Calculated properties

With r2SCAN, we obtain for the (0001) facet of Ti4Nb3Pt2 in P-3m1, no. 164 (film thickness 8.4 Å) a surface formation energy of 3.76 J/m^2.

Calculations on the (100) facet of SmCoSb2 in P4/nmm, no. 129 (film thickness 6.4 Å) with PBEsol yield a surface formation energy of 0.96 J/m^2.

Calculations on the (010) facet of Ag8Cu in P-1, no. 2 (film thickness 9.7 Å) with optB88-vdW (remark: doubtful: it includes the strain energy of another functional's geometry) yield a surface formation energy of 1.23 J/m^2.

With r2SCAN, we obtain for the (110) facet of Sr2AuSb in Fm-3m, no. 225 (film thickness 13.7 Å) a surface formation energy of 0.57 J/m^2.

With PET-OMat-S (machine-learned potential), we obtain for the (10-11) facet of Pt2NiIn4 in R-3m, no. 166 (film thickness 7.2 Å) a surface formation energy of 0.65 J/m^2.

With MEAM (force field), we obtain for the (11-20) facet of MnFe2Ni in R-3m, no. 166 (film thickness 4.9 Å) a surface formation energy of 2.00 J/m^2.

With PET-OMAD-S (machine-learned potential), we obtain for the (110) facet of B2NP in Pmc2_1, no. 26 (film thickness 7.5 Å) a surface formation energy of 0.65 J/m^2.

Calculations on the (100) facet of LaPt2Ge in Pnma, no. 62 (film thickness 11.4 Å) with PET-OMat-S (machine-learned potential) yield a surface formation energy of 1.14 J/m^2.

With r2SCAN, we obtain for the (010) surface of YHOS in P21/m (5.8 Å film) a surface formation energy of 0.84 J/m^2.

With HSE06, we obtain for the (311) facet of blue gold (AuIn2) (film thickness 7.9 Å) (remark: doubtful: it includes the strain energy of another functional's geometry) a surface formation energy of 0.78 J/m^2.

Calculations on the (010) facet of Cu2GeSe3 in Cmc2_1, no. 36 (film thickness 10.1 Å) with r2SCAN+D3(BJ)-ATM yield a surface formation energy of 0.42 J/m^2.

Calculations on the (100) facet of Au3Sn4 in C2/m, no. 12 (film thickness 3.8 Å) with vdW-DF3-opt2 (remark: doubtful: it includes the strain energy of another functional's geometry) yield a surface formation energy of 0.81 J/m^2.

With r2SCAN+D3(BJ)-ATM, we obtain for the (11-20) surface of SrPt2Ge in P63/mmc (10.8 Å film) a surface formation energy of 1.15 J/m^2.

Calculations on the (101) surface of Ta2Nb2Ru in I4/mmm (9.4 Å film) with AM05 (remark: doubtful: it includes the strain energy of another functional's geometry) yield a surface formation energy of 3.19 J/m^2.

With mBEEF, we obtain for the (110) facet of TaPd in P4/mmm, no. 123 (film thickness 11.8 Å) (remark: doubtful: it includes the strain energy of another functional's geometry) a surface formation energy of 2.39 J/m^2.

With BLYP, we obtain for the (001) facet of WPd12 in Im-3, no. 204 (film thickness 11.0 Å) (remark: doubtful: it includes the strain energy of another functional's geometry) a surface formation energy of 1.15 J/m^2.